First-principles data

A top Zr atom (originally bonded to 6 F) carrying 3 CH3 (the surface has 3 F fewer) on β-ZrF4 (100) surface (1.54 nm² cell) was studied in r²SCAN+rVV10, where its q_Bader(Zr) equals 2.55 e, its total Bader charge on the ligands equals -1.52 e, its outward shift of the Zr atom equals 0.16 Å, its length of the shortest bond between Zr and a surface atom equals 2.12 Å and its remaining surface coordination of the Zr atom, ligands excluded equals 4. Within r²SCAN+rVV10, a top Zr atom (originally bonded to already come out onto the surface, 6.4 Å from its site, and has 6 F) carrying 3 acac (the surface has 3 F fewer) on fluorine-terminated m-ZrO2(-111) with a F surface density of 18.0 nm⁻² (in a rebuilt form of the surface, 1.33 nm² cell) (remark: includes a rearrangement of the surface; the surface has many rebuilt forms, and lower ones may exist; the surface is metastable, as it has a lower form) is found to have a q_Bader(Zr) of 2.76 e, a total Bader charge on the ligands of -1.75 e, an outward shift of the Zr atom of -0.17 Å, a length of the shortest bond between Zr and a surface atom of 2.13 Å and a remaining surface coordination of the Zr atom, ligands excluded of 2. Zr-for-Mo substitution in a freestanding 2H-phase MoSe2 monolayer was studied in HSE06 (remark: such sites, shapes and spins missed their lab check), where its Zr Bader charge, charge state -1 equals 1.79 e, its overall spin moment when the charge is -2 equals 0.0 Bohr magnetons, its nearest-neighbour Zr–Se distance in charge state -2 equals 2.63 Å and its Zr Bader charge, charge state -2 equals 1.78 e. Within r2SCAN, a substitutional Zr impurity at the Ga site in corundum-type gallia is found to have a Q_Bader(Zr), q = +1 of 2.68 e. Within r2SCAN, a substitutional Zr impurity at the Al site in corundum (aluminium oxide) is found to have a Q_Bader(Zr), q = +1 of 2.67 e, a Q_Bader(Zr), q = 0 of 2.14 e and a Q_Bader(Zr), q = -1 of 1.59 e. A top Zr atom (originally bonded to 6 F) carrying 1 TMEDA (TMEDA = tetramethylethylenediamine) on β-ZrF4(100) (1.54 nm² cell) was studied in r²SCAN+rVV10, where its q_Bader(Zr) equals 2.82 e, its total Bader charge on the ligands equals 0.30 e, its outward shift of the Zr atom equals 0.29 Å, its length of the shortest bond between Zr and a surface atom equals 2.10 Å and its remaining surface coordination of the Zr atom, ligands excluded equals 5. Within r2SCAN, a substitutional Zr impurity at the Sc site in ScAl7N8 [Cm] (an ordered alloy) is found to have a Q_Bader(Zr), q = +1 of 2.30 e.